First-principles data

NiClI [R3m, rhombohedral], 2D sheet, 1 layer | optB88-vdW | highest spin moment of any atom: 1.350 μ_B
GdN [Fm-3m], (110) surface, 5.2 Å film | PBEsol | highest spin moment of any atom: 6.856 μ_B
stranskiite (CuZn<sub>2</sub>As<sub>2</sub>O<sub>8</sub>), (001) surface, 18.8 Å film | r²SCAN+D3(BJ) | highest spin moment of any atom: 0.688 μ_B
cubic SrTiO3 [Pm-3m], neutral H interstitial, 40-atom cell | PBE (remark: doubtful) | highest spin moment of any atom: 0.527 μ_B
scheelite-type LuVO4 [I41/a], neutral O vacancy, 24-atom cell | PBE (remark: doubtful) | highest spin moment of any atom: 1.327 μ_B
MgZnW<sub>2</sub>O<sub>8</sub> [P2, monoclinic], phosphorus incorporated on the oxygen sublattice (site 4 of 4), 1 in 16 | PBE (remark: doubtful) | highest spin moment of any atom: 0.250 μ_B
LaAlO<sub>3</sub> [Imma, orthorhombic], zirconium incorporated on the lanthanum sublattice, 1 in 8 | PBEsol (remark: doubtful) | highest spin moment of any atom: 0.549 μ_B
cubic elpasolite Rb<sub>2</sub>KVF<sub>6</sub> | PBEsol | highest spin moment of any atom: 1.799 μ_B